Computed values

crystal & symmetry & case & theory & result \\
\hline
VSnS2Se2 & P-3m1 & substitutional Al on the Sn site (Al_Sn), 1 of 4 replaced & r²SCAN+D3(BJ) & density of states within about 0.4 eV of the Fermi level 0.431 states/eV per atom; spin polarisation near the Fermi level 52.36 %; net spin moment of the cell 3.547 μB; largest spin moment on one atom 1.266 μB \\
FeGa3 & P42/mnm & substitutional Ta on the Ga site (Ta_Ga) (2-fold site), 1 of 24 replaced & HISS & theoretical widest gap near the Fermi level 0.481 eV; theoretical gap between filled and empty levels 0.481 eV \\
NbAlCo2 & I-4m2 & - & DFT-HSE06 & density of states within about 0.4 eV of the Fermi level 0.505 states/eV per atom \\
TiNbPdZn & P4mm & - & DFT-HSE06 & density of states within about 0.4 eV of the Fermi level 0.531 states/eV per atom \\
Ba3Ag2Sn2 & C2/m & - & DFT-PBEsol & volume 33.9 Å³ per atom \\
FeGa2Al6 & - & slab cut parallel to the (10-10) plane, roughly 12 angstroms thick, using the ordered phase's crystallographic axes & SOGGA & density of states within about 0.2 eV of the Fermi level 0.398 states/eV per atom; spin polarisation near the Fermi level 1.25 %; largest spin moment on one atom 0.618 μB \\
Pt3TeS5 & - & 2D form & DFT-HSE06 & theoretical widest gap near the Fermi level 1.834 eV; theoretical gap between filled and empty levels 1.834 eV \\
BeGeN2 & Pna21 & (100) surface, 12.9 Å film & DFT-PBEsol & ionization potential 5.56 eV \\